Simulation summary

When an Ag_Ni center in cubic Ti₂Ni [Fd3̄m, no. 227] (site fraction 1/8) is calculated with DFT (LDA) (remark: doubtful: it includes the strain energy of another functional's geometry), the substitution energy E_sub is 1.35 eV.

When an As_O center in cubic antiperovskite Ca₃GeO (site fraction 1/7) is calculated with MACE-MPA-0 (machine-learned potential), the substitution energy E_sub is 6.38 eV.

When a Mg_Ag center (next to 12 Ag) in cubic AuAg₇ [Fm3̄m, no. 225] (site fraction 1/28) is calculated with PET-OMat-S (machine-learned potential), the substitution energy E_sub is -0.65 eV.

When a Pt_Ir center in cubic VIrAl₂ [Fm3̄m, no. 225] (site fraction 1/8) is calculated with DFT-PBEsol, the substitution energy E_sub is -0.34 eV.

We ran PET-OMat-S (machine-learned potential) on a Ca_Mg center (next to 10 Mg and 2 Ni) in hexagonal Mg₅Ni [P6̄2m, no. 189] (site fraction 1/30) and found that its substitution energy E_sub is 0.48 eV.

We ran DFT-PBEsol on a Zr_Ta center in tetragonal MgTaNi₂ [P4/mmm, no. 123] (site fraction 1/8) and found that its substitution energy E_sub is -0.35 eV.

We ran DFT (r2SCAN) on an As_Fe center in R-phase BiFeO₃ (site fraction 1/8) and found that its substitution energy E_sub is 2.64 eV.

We ran DFT-PBEsol on Zn substituting for In in In4Ga3AlSe8 [P-42m] (1 in 8) and found that its substitution energy E_sub is 0.73 eV.

When a Ge_C center in orthorhombic CuC₂N₃ [Cmcm, no. 63] (site fraction 1/12) is calculated with DFT (LDA) (remark: doubtful: it includes the strain energy of another functional's geometry), the substitution energy E_sub is 1.53 eV.

When a Ta_Sc center in tetragonal Sc₂TiRh₅B₂ [P4/mbm, no. 127] (site fraction 1/8) is calculated with hybrid DFT (HSE06), the substitution energy E_sub is 2.05 eV.

We ran DFT (r2SCAN) on an In_Zn center (8-fold site) in monoclinic Ca₃Zn₄ [C2/m, no. 12] (site fraction 1/20) and found that its substitution energy E_sub is -0.55 eV.

When a Zr_La center in hexagonal LaAg₂Al₃ [P6/mmm, no. 191] (site fraction 1/9) is calculated with DFT (r2SCAN) (remark: doubtful), the substitution energy E_sub is 1.86 eV.

When a C_B center in rhombohedral Pt₃B₂ [R3̄c, no. 167] (site fraction 1/16) is calculated with PET-OMAD-S (machine-learned potential), the substitution energy E_sub is 2.86 eV.

We ran PET-OMat-S (machine-learned potential) on an Ag_Pt center in tetragonal Ti₂RhPtCu₂Al₂ [P4̄m2, no. 115] (site fraction 1/4) and found that its substitution energy E_sub is 2.22 eV.

We ran PET-MAD-S 1.6 (machine-learned potential) on a P_Se center in cubic Cu₃SbSe₄ [P4̄3m, no. 215] (site fraction 1/16) and found that its substitution energy E_sub is 0.64 eV.

We ran DFT-PBEsol on a Cd_Cu center in rhombohedral Mg₂IrCuO₆ [R3, no. 146] (site fraction 1/4) and found that its substitution energy E_sub is -0.48 eV.

When a Te_Sb center (next to 3 Al and 1 Ga) in triclinic Ga₆AlAs₅Sb₂ [P1, no. 1] (site fraction 1/6) is calculated with r²SCAN+SOC (remark: doubtful: it includes the strain energy of another functional's geometry), the substitution energy E_sub is 0.16 eV.

We ran optB88-vdW on a Zn_Au center in tetragonal Ba₂CaAu [P4/mmm, no. 123] (site fraction 1/8) and found that its substitution energy E_sub is 0.95 eV.

We ran DFT-PBEsol on a Ru_Ir center in tetragonal IrNi₂Zn₄ [I4/mmm, no. 139] (site fraction 1/4) and found that its substitution energy E_sub is 0.72 eV.

When a B_N center in hexagonal Sc₃AlN₂ [P6₃/mmc, no. 194] (site fraction 1/16) is calculated with DFT (r2SCAN), the substitution energy E_sub is 4.86 eV.

When a Sb_Te center (site 1 of 2) in monoclinic Cu₂ZnSiSTe₃ [Cm, no. 8] (site fraction 1/12) is calculated with r²SCAN+D3(BJ)-ATM, the substitution energy E_sub is 0.96 eV.

We ran BLYP on a Tl_Ga center in rhombohedral La₄Ga₂Al [R3̄m, no. 166] (site fraction 1/8) (remark: doubtful: it includes the strain energy of another functional's geometry) and found that its substitution energy E_sub is 0.48 eV.

When a Re_Sb center (site 2 of 3) in trigonal SbTe [P3̄m1, no. 164] (site fraction 1/18) is calculated with hybrid DFT (HSE06) (remark: doubtful: it includes the strain energy of another functional's geometry), the substitution energy E_sub is 1.51 eV.

We ran SevenNet-0+D3(BJ) (machine-learned potential) on a Hf_Ba center (site 1 of 2) in orthorhombic BaTiO₃ [C222₁, no. 20] (site fraction 1/6) and found that its substitution energy E_sub is 1.51 eV.

We ran MS1 on a Cl_Se center (site 2 of 2) in tetragonal Pb₈S₃Se₄Te [P4/mmm, no. 123] (site fraction 1/8) (remark: doubtful: it includes the strain energy of another functional's geometry) and found that its substitution energy E_sub is 0.05 eV.

When Fe substituting for Mo in La2MoO5 [I4/m] (1 in 4) is calculated with DFT-PBEsol, the substitution energy E_sub is 1.12 eV.

We ran DFT (r2SCAN) on a Cu_Pt center (site 2 of 4) in tetragonal Zr₂Pt₉Sn [P4/mmm, no. 123] (site fraction 1/18) and found that its substitution energy E_sub is 1.12 eV.

We ran r²SCAN+D3(BJ)-ATM on a Cl_S center (site 2 of 6) in triclinic AgP₂BiS₆ [P1̄, no. 2] (site fraction 1/24) (remark: doubtful: it includes the strain energy of another functional's geometry) and found that its substitution energy E_sub is 0.78 eV.

We ran DFT (r2SCAN) on a Ti_Nb center (site 2 of 5) in monoclinic Nb₅CrCN₅ [Pm, no. 6] (site fraction 1/10) (remark: not the ground state) and found that its substitution energy E_sub is -1.35 eV.

When a B_N center in Zr₂InN MAX phase (site fraction 1/8) is calculated with MS0 (remark: doubtful: it includes the strain energy of another functional's geometry), the substitution energy E_sub is 1.94 eV.

When an Ir_Ru center in tetragonal Ru₂ZnO₆ [P4₂/mnm, no. 136] (site fraction 1/8) is calculated with PET-MAD-S 1.6 (machine-learned potential), the substitution energy E_sub is 0.63 eV.

When a Ge_C center (site 2 of 2) in hexagonal CsCaCO₃F [P6̄2m, no. 189] (site fraction 1/6) is calculated with DFT (r2SCAN) (remark: doubtful), the substitution energy E_sub is 1.88 eV.